DFT results

compound, symmetry, theory, result
Mn2 Ni6 Pt1, "C2/m, monoclinic", DFT-PBEsol, total magnetic moment per atom 1.0 Bohr magnetons per atom
CoGe2, Cmce, DFT-PBEsol, bulk modulus K 147 GPa